DFT results

formula; symmetry; case; functional; computed bandgap [eV]
Pd₂MnO₆; P-31m; -; rVV10; 0.61
Ag₄RuY₅; -; (101) film, ≈10-Å-thick layer, indices in the ordered crystal's lattice basis; GGA-PBEsol; 0.00
Zn₂Cu₄Y; I4/mmm; -; GGA-PBEsol; 0.00
AuAgCs₂Cl₆; I4/mmm; (100) surface, 14.4 Å slab; LDA; 1.21